Computed values

Fe3PdAs8 (P2/m) was studied in r2SCAN meta-GGA, where its net spin moment equals 0.01 μB/atom.
Ni5Ir (P-62m) was studied in r2SCAN meta-GGA, where its net spin moment equals 0.77 μB/atom.
Within r2SCAN meta-GGA, Co2MnS4 (P4122) is found to have a net spin moment of 0.14 μB/atom.
Fe9ZnGe2 (I4/mmm) was studied in r2SCAN meta-GGA, where its net spin moment equals 1.91 μB/atom.
Mn3GeC (Cmcm) was studied in r2SCAN meta-GGA, where its net spin moment equals 0.00 μB/atom.
Within r2SCAN meta-GGA, Co3Ir5 (C2/c) is found to have a net spin moment of 0.94 μB/atom.
Within r2SCAN+U+rVV10, RbBaFe2Cl8 (C2/m) is found to have a net spin moment of 0.75 μB/atom.
RbRuOsO6 (Imma) was studied in r2SCAN meta-GGA, where its net spin moment equals 0.00 μB/atom.